Calculated properties

BaRu2SiP in I4mm, -3% uniaxial strain along [001] by CHGNet 0.3.0 (machine-learned potential) => energy relative to the unstrained cell 2.145 meV/atom, uniaxial stress, positive in tension -1.127 GPa
cinnabar (HgS) in P3221, +4.5% shear strain between [1-100] and [11-20] by rev-vdW-DF2 => electron effective mass 0.77 electron masses; vs experimental value: unstrained HgS (sphalerite, F-43m): electron mass = 0.045 m_e
zinc-blende cadmium monosulfide in F-43m, [110]–[001] shear strain: +2.25% by DD-RSH-CAM => calculated band gap 2.55 eV; vs experimental value: unstrained CdS (zincblende, F-43m): band gap = 2.4 eV (300 K, direct)
Fe3Al4 in C2/m by PBEsol => density of states within about 0.4 eV of the Fermi level 0.717 states/eV per atom, largest spin moment on one atom 1.463 μB
SrMgS2O8 in R-3 by r²SCAN+rVV10 (remark: doubtful) => hole mass (harmonic mean over directions) 3.078 m_e
Ta2Si5C4Ge3 in R3m, at 1 GPa by GFN1-xTB (tight binding) => density of states within about 0.4 eV of the Fermi level 0.524 states/eV per atom
C6H8N10O10 in P-1, P = 3 GPa by rVV10 (remark: doubtful) => hole mass (harmonic mean over directions) 2.429 m_e
Pd2B in Pnnm, -2.4% [010] uniaxial strain, lateral dimensions fixed by SCAN+rVV10 => density of states within about 0.2 eV of the Fermi level 0.255 states/eV per atom
MnHg3Se4 in P-43m, -0.5% biaxial strain in the (111) plane by PBEsol => density of states within about 0.2 eV of the Fermi level 0.062 states/eV per atom, spin polarisation near the Fermi level 61.44 %, largest spin moment on one atom 4.135 μB, magnetocrystalline anisotropy (positive for an easy axis) 0.000 meV/atom, magnetocrystalline anisotropy per volume (positive for an easy axis) 0.003 MJ/m³, energy relative to the unstrained cell 0.388 meV/atom
TiNb2MoO6 in R3 by PBEsol => magnetic moment 0.20 μB per atom
Mg2CaBN3 in P63/mmc by PBEsol => density of states within about 0.4 eV of the Fermi level 0.209 states/eV per atom, shear modulus (Hill average) 26.94 GPa, Young's modulus (Hill average) 73.17 GPa, elastic constant C11 115.0 GPa, elastic constant C12 83.00 GPa, elastic constant C13 36.86 GPa
Si6CSn4Ge in P1, -1.5% biaxial strain in the (010) plane, other dimensions held by r²SCAN => energy relative to the unstrained cell 6.226 meV/atom, mean in-plane stress, positive in tension -3.075 GPa
manganous sulfate in Cmcm, -3.6% biaxial strain parallel to (001) by optB86b-vdW => largest spin moment on one atom 4.530 μB; vs experimental value: unstrained MnSO4 (orthorhombic, Cmcm): ordered moment = 4.8 μB (for Mn, 4.2 K)
Ni3Fe in I4/mmm by optB86b-vdW => calculated band gap 0.00 eV
RuPt6Ag3 in P3m1 by MACE-MPA-0 (machine-learned potential) => volume 16.0 Å³ per atom
Zr2Pt2GaBi in I-42d by r²SCAN => electron effective mass 0.84 electron masses
BaCuSO in Pmmm, -0.75% uniaxial strain along [001] by r²SCAN+D3(BJ)-ATM => density of states within about 0.2 eV of the Fermi level 0.351 states/eV per atom, mean Fermi velocity 4.806 10⁵ m/s
Zn5Te2SSe2 in P1, ordered, space group P1, 61% unlike pairs by GW (G₀W₀@r²SCAN) => calculated band gap 2.57 eV
hexagonal LiO in P63/mmc, -1.5% uniaxial strain along [1-100] by r²SCAN => electron effective mass 0.92 electron masses
GeH3BCl5PSn in P21/m, P = 1 GPa by DD-RSH-CAM => calculated band gap 4.61 eV
In2Ga3As5 in Imm2, +3% biaxial strain parallel to (001) by PBEsol => volume 25.5 Å³ per atom
Sc2V3Cu in R-3m by PET-OMat-S (machine-learned potential) => lowest optical phonon at the zone centre (negative if imaginary) 64.13 cm⁻¹
Y3Sc2SiTe5 in C2/m, -1.6% biaxial strain parallel to (010) by PBEsol => density of states within about 0.4 eV of the Fermi level 0.276 states/eV per atom, energy relative to the unstrained cell 6.628 meV/atom, mean in-plane stress, positive in tension -2.463 GPa
TiPt3S8 in C2/m by HSE06 => calculated smallest direct gap 1.143 eV